Simulation summary

surface decomposition of Al(C2H5)2F* to Al(C2H5)2* + F* on the Al termination of NiAl(100)
functional: RPBE//rev-vdW-DF2
remark: this method puts whole depositions too far uphill
reaction energy (each species adsorbed separately): -0.25 eV